Computed values

[r²SCAN] trigonal Ga3NAs2 (P3m1, #156): formation enthalpy = -0.21 eV/atom
[r2SCANh] triclinic C8H6N2O2S4 (P-1, #2), under an applied pressure of 2 GPa: computed lowest direct band-gap energy E_dir = 1.669 eV